{"formula": "ZrSnS2Se2", "case": "2D form", "xc": "HSE", "computed band-gap energy [eV]": 0.18}